Computed values

When Ir3Ca2Li (space group R-3m) is calculated with DFT (r2SCAN), the largest atomic moment is 0.48 μB, the magnetisation is 0.14 T, the size of the spin polarisation at Fermi level is 32 % and the lead of parallel spins over the best other order is 2 meV per magnetic atom.